Calculations on an M-phase (P21/c) HfO2 (100) film with 6 layers of metal ions and vacuum on both sides (with 1 NH in place of 1 O per face in a 27 Å² surface unit cell) with r²SCAN+rVV10 (remark: not checked against measurements) yield a mean bond length of N bound to 4 cations (inside the film) of 2.10 Å and a mean Bader charge of N bound to 4 cations (inside the film) of -1.63 e.